DFT results

Crystal, Space group, Case, Theory, Calculated band gap [eV], measured
LiH2OCl, "Cmcm, #63", -, HSE06@PBE, 6.72, -
Mg4SnGeSi2N8, P1, -, HSE06@PBE, 4.15, -
VNi3Te8, "C2/m, #12", -, HSE06, 0.00, -
Al3P2As, "Imm2, #44", -, PW91, 1.54, -
Hf2ZrSe6, "C2/m, #12", -, PBE+D3(BJ), 0.17, -
wurtzite aluminum phosphide, -, -, PBE0@PBE, 3.33, "AlP (zincblende, F-43m): band gap 2.45 eV (298 K, indirect)"
HT-clinoenstatite magnesium metasilicate, -, "(001) facet, thickness t = 9.9 Å", PBE, 2.99, "bulk MgSiO3 (enstatite, Pbca): band gap 8.8 eV (300 K, normal-incidence specular reflectance)"
PtAl4, "I4/m, #87", -, PBE, 0.00, -